1. AlMe3 adsorbed on α-cristobalite SiO2(101) with 4.9 Si-H per nm², non-dissociative adsorption, θ = 0.61 nm⁻²: ωB97M-V//r2SCAN+rVV10 (remark: not checked against measurements) adsorption energy with respect to half a free trimethylaluminum dimer -0.15 eV